Simulation summary

At the LDA level, the (0001) facet of hexagonal IrBa3C3N3 (P63/m, #176) (t_film = 11.4 Å) shows an ionization potential (IP) of 1.55 eV.
At the HSE06+D3(BJ) level, a freestanding sheet of monoclinic Sn4HfS9Se (Cm, #8) (2-layer) shows an ionization potential (IP) of 6.83 eV.
According to HSE12s, a (001) surface slab of CaTiF6 (calcium fluorotitanate) (thickness ≈ 8 Å) has an ionization potential (IP) of 11.83 eV.
At the r2SCAN level, a sheet of Hf2Zr2SnS10 (C2/m) (1 layer) shows an ionization potential (IP) of 6.83 eV.
According to HISS, the (11-20) facet of trigonal IrBaSbO6 (P312, #149) (t_film = 10.6 Å) has an ionization potential (IP) of 6.90 eV.
According to HSE06, the (11-20) facet of trigonal AlBaLiF6 (P312, #149) (t_film = 5.1 Å) has an ionization potential (IP) of 9.50 eV.
According to HSE06, the (0 1 0) facet of monoclinic Ba2CaWO6 (barium calcium tungsten oxide) (C2/m, #12) (t_film = 11.8 Å) has an ionization potential (IP) of 6.04 eV.
According to r2SCAN, the (11-20) surface of KLiS (P63/mmc) (10.4 Å film) has an ionization potential (IP) of 4.44 eV.
At the mBEEF level, the (1 1 0) facet of tetragonal ordered HgS0.5Te0.5 (I-42d, #122) (t_film = 6.6 Å) shows an ionization potential (IP) of 5.55 eV.
According to HISS, the (0 1 0) facet of monoclinic PbHfCa2O6 (P21/c, #14) (t_film = 11.6 Å) has an ionization potential (IP) of 7.74 eV.
According to HSE06, the (1 1 0) facet of monoclinic Cs3BAs2 (C2/c, #15) (t_film = 20.2 Å) has an ionization potential (IP) of 2.79 eV.
According to BEEF-vdW, the (001) surface of La2WN4 (Fddd) (13.1 Å film) has an ionization potential (IP) of 5.22 eV.
According to r2SCAN, the (11-20) facet of trigonal ordered Ga0.75Al0.25As (P3m1, #156) (t_film = 6.0 Å) has an ionization potential (IP) of 5.62 eV.
At the rVV10 level, a sheet of TeSe2 (R-3m) (5 layers) shows an ionization potential (IP) of 5.64 eV.
At the PBEsol level, the (11-20) surface of HgZn4Te5 (R3m) (6.5 Å film) shows an ionization potential (IP) of 5.16 eV.
According to r²SCAN+D3(BJ), the (11-20) facet of rhombohedral ordered InP0.25Sb0.75 (R3m, #160) (t_film = 4.5 Å) has an ionization potential (IP) of 5.15 eV.
According to LDA, a sheet of Zr3S2Se4 has an ionization potential (IP) of 6.00 eV.
At the PBEsol level, the (001) surface of Ba2Si (Pnma) (19.9 Å film) shows an ionization potential (IP) of 2.04 eV.
At the optB88-vdW level, a freestanding sheet of monoclinic ordered Hf0.2Zr0.8Se2 (C2/m, #12) (2-layer) shows an ionization potential (IP) of 5.85 eV.
According to rVV10, the (11-20) facet of rhombohedral BiSrO3 (R-3, #148) (t_film = 12.2 Å) has an ionization potential (IP) of 5.29 eV.
According to PBEsol, the (11-20) facet of trigonal InCu2LaO4 (P-3m1, #164) (t_film = 7.2 Å) has an ionization potential (IP) of 4.18 eV.
According to PBEsol, the (1 1 0) facet of cubic CuMgP (F-43m, #216) (t_film = 4.1 Å) has an ionization potential (IP) of 3.35 eV.
According to HISS, the (1 1 0) facet of monoclinic Sn3Pb3SeTe5 (P2/m, #10) (t_film = 11.6 Å) has an ionization potential (IP) of 4.71 eV.
According to rVV10, a freestanding sheet of orthorhombic SnTe (stannous telluride) (Pnma, #62) (2-layer) has an ionization potential (IP) of 4.40 eV.
At the r2SCAN level, the (010) surface of Ca2CoTeO6 (P21/c) (11.2 Å film) shows an ionization potential (IP) of 5.53 eV.
According to HSE06, the (0 1 0) facet of monoclinic Zn3MgSSe3 (Cm, #8) (t_film = 6.0 Å) has an ionization potential (IP) of 6.58 eV.
According to r2SCAN, the (0 1 0) facet of orthorhombic YbBr2 (ytterbium dibromide) (Pnnm, #58) (t_film = 10.2 Å) (remark: 4f levels left out) has an ionization potential (IP) of 7.70 eV.
According to HSE06, the (0 1 0) facet of rhombohedral HNiOCl (R3m, #160) (t_film = 6.5 Å) has an ionization potential (IP) of 7.63 eV.
At the r²SCAN+rVV10 level, a (001) surface slab of GaBr2 (digallium tetrabromide) (t ≈ 10 Å, outermost Br atoms replaced with Cl) shows an ionization potential (IP) of 7.13 eV.
According to N12-SX, the (1 0 0) facet of tetragonal SnMg2SiP4 (I-4, #82) (t_film = 8.7 Å) has an ionization potential (IP) of 5.17 eV.
According to HSE06, the (1 0 0) facet of monoclinic GaTaO4 (gallium orthotantalate) (C2/m, #12) (t_film = 6.0 Å) has an ionization potential (IP) of 5.57 eV.
At the HSE12s level, the (1 1 0) facet of tetragonal IrTiO4 (I41md, #109) (t_film = 9.3 Å) (remark: doubtful: this k-mesh is coarse for a metal) shows an ionization potential (IP) of 7.32 eV.